DFT results

Al2MoNb3C2 [P3m1, trigonal] by HSE (remark: without LO-TO splitting) → top zone-centre optical mode 664 cm⁻¹
ordered Ti0.125Zr0.875 [Immm, orthorhombic] by MACE-MPA-0 (machine-learned potential) (remark: without LO-TO splitting) → top zone-centre optical mode 140 cm⁻¹
Mo3Ir2NiSi3 [P3m1] by PET-OMat-S (machine-learned potential) (remark: without LO-TO splitting) → top zone-centre optical mode 348 cm⁻¹
VMg5O6 [C2/m, monoclinic] by PET-OMat-S (machine-learned potential) (remark: without LO-TO splitting) → top zone-centre optical mode 549 cm⁻¹
WTaN2 [P-6m2, hexagonal], -3.6% (0001) biaxial strain by GGA-PBEsol (remark: without LO-TO splitting) → top zone-centre optical mode 565 cm⁻¹
Sr3NiBi2O9 [P-3m1] by SevenNet-0 (machine-learned potential) (remark: without LO-TO splitting) → top zone-centre optical mode 646 cm⁻¹
ordered CaHf0.5Zr0.5Sb2 [P2/m, monoclinic] by PET-MAD-S 1.6 (machine-learned potential) (remark: without LO-TO splitting) → top zone-centre optical mode 195 cm⁻¹
Ga2Co2Ge [P-3m1, trigonal] by PET-OMat-S (machine-learned potential) (remark: without LO-TO splitting) → top zone-centre optical mode 278 cm⁻¹
ordered W0.5Mo2.5Al [P-4m2, tetragonal] by PET-OMat-S (machine-learned potential) (remark: without LO-TO splitting) → top zone-centre optical mode 348 cm⁻¹
rock-salt YSe [Fm-3m] by GGA-PBEsol (remark: without LO-TO splitting) → top zone-centre optical mode 213 cm⁻¹
MgHg3S4 [P-43m] by DFT-LDA (remark: without LO-TO splitting) → top zone-centre optical mode 346 cm⁻¹
FeBi2TiO6 [R3, rhombohedral] by MACE-MPA-0 (machine-learned potential) (remark: without LO-TO splitting) → top zone-centre optical mode 622 cm⁻¹